Calculated properties

- rhombohedral InGeSb2 [R-3m]: PET-OMat-S (machine-learned potential) lowest optical phonon at the zone centre (negative if imaginary) 70.61 cm⁻¹
- orthorhombic IrPt2Al3 [Cmmm], keeping the IrCu2Al3 lattice: optB86b-vdW density of states within about 0.2 eV of the Fermi level 0.455 states/eV per atom
- HfTaTi2N4 [Pmm2]: optB86b-vdW formation energy -1.7 eV/atom
- orthorhombic La2Mn2O3Te2 [Immm]: r²SCAN mean electron effective mass 0.69 m_e